Calculated properties

GGA-PBEsol predicts that cubic Mn3Fe (Pm-3m, #221) (remark: doubtful) has an enthalpy of mixing ΔH_mix with respect to pure Fm-3m iron and Fm-3m manganese of -20.56 meV per atom.